Q: What does r2SCAN+rVV10 give for initially bare rutile GeO2(110), after adsorbing 5.6 HCl per nm² (1.07 nm² cell) (remark: from a provisional projection; sensitive to the slab's thickness)?
A: The mean Cl-Ge ICOHP for added Cl bonded to 1 Ge is -5.50 eV and the mean ICOBI per Cl–Ge bond, added Cl with 1 Ge neighbors is 0.69.

Q: What does HSE06-D3//r2SCAN+rVV10 give for SiH2(NEt2)2 adsorbed on bare β-Si3N4(0001) (coverage 0.67 per nm², reacted: split into SiC8H21N2 (on N and Si) and H (on Si), 1 Si-H bond opened) (remark: not checked against measurements; the surface is metastable, as it has a lower form; other products may be lower)?
A: The energy of reactive adsorption from the gas phase, negative for exothermic adsorption is -5.62 eV.

Task: estimate the DFT (r2SCAN) result for an O atom (neighbours Ga at 1.85 Å (which has 4 O), Ga at 1.85 Å (5 O), In at 2.12 Å (3 O); 4.66 Å from the defect) at an O vacancy holding one H (charge 0; as H on metal; the missing O was bonded to 1 In and 2 Ga; nearest metals Ga at 1.8 Å, Ga at 2.0 Å, In at 2.5 Å, In at 2.6 Å and Ga at 3.5 Å) in a-In–Ga–Zn–O with cation ratio In:Ga:Zn = 2:3:1 (remark: a learned potential made the glass; it may ionize in a larger cell; this form is never the stable one in HSE06).
Answer: s-projected atomic spin population (PAW sphere) 0.009 electrons and p-projected spin density integrated over the atomic PAW sphere 0.038 electrons

Q: What does DFT (r2SCAN) give for a Be_Zr center in monoclinic zirconium dioxide (P21/c, no. 14) (charge -2, C1 symmetry, local vibrational mode: the highest of 2)?
A: The mode kinetic energy fraction on the defect Be is 0.71, the squared amplitude of the normalised mass-weighted eigenvector on one O atom at a distance of 1.53 Å from the defect Be is 0.18 and the squared amplitude of the normalised mass-weighted eigenvector on one O atom at a distance of 1.55 Å from the defect Be is 0.06.